DFT results

compound, system, theory, shortest H–Ru interatomic distance [angstrom], hydrogen solute charge by Bader partitioning [e], "grain boundary expansion relative to the clean boundary, measured along the boundary normal [angstrom]"
H solute at the (10-12)[1-210] STGB in hcp Ru, "at interstitial sites, 5.84 atoms nm⁻² of solute", r2SCAN meta-GGA, 1.91, -0.23, 0.08